Calculated properties

[r2SCAN+rVV10] adsorbate-free W (110) facet, Al atom (in C2H6Al; bonded to 2 C, and to 4 W of the surface) of reacted AlMe2Cl (split into C2H6Al (on W) and Cl (on W)), 0.88 nm⁻² coverage (remark: other products may be lower): shortest Al–C bond length = 1.96 Å, longest Al–C bond length = 2.06 Å, shortest adsorbate–surface Al–W distance = 2.66 Å, largest Al(adsorbate)–W(surface) bond distance = 3.20 Å, vertical distance above the highest heavy atom of the adsorbate-free surface = 2.2 Å
[r2SCAN+rVV10] clean Si(100)-p(2×2) with buckled dimers, Al atom (bonded to 3 C, and to Si of the surface) of intact adsorbed AlEt3, 0.85 nm⁻² coverage (remark: at best metastable, as a reacted form is lower): shortest Al–C bond length = 1.99 Å, longest Al–C bond length = 2.03 Å, adsorbate–surface Al–Si bond length = 2.56 Å, vertical distance above the highest heavy atom of the adsorbate-free surface = 2.3 Å
[r2SCAN+rVV10] 4H-SiC(0001) surface with one OH bonded to each topmost Si atom, Al atom (bonded to 2 C and Cl, and to O of the surface) of intact adsorbed AlMe2Cl, 1.02 nm⁻² coverage (remark: an idealized termination): shortest Al–C bond length = 1.95 Å, longest Al–C bond length = 1.96 Å, d(Al–Cl) = 2.20 Å, adsorbate–surface Al–O bond length = 2.00 Å, vertical distance above the highest heavy atom of the adsorbate-free surface = 2.0 Å
[r2SCAN+rVV10] a-Al₂O₃ with OH coverage of 7.2 nm⁻², Al atom (bonded to 3 C, and to O of the surface) of intact adsorbed AlEt3, 0.90 nm⁻² coverage (remark: one small patch, and a learned potential made the glass; the surface is metastable, as it has a lower form): shortest Al–C bond length = 1.99 Å, longest Al–C bond length = 2.02 Å, adsorbate–surface Al–O bond length = 1.89 Å, vertical distance above the highest heavy atom of the adsorbate-free surface = 0.9 Å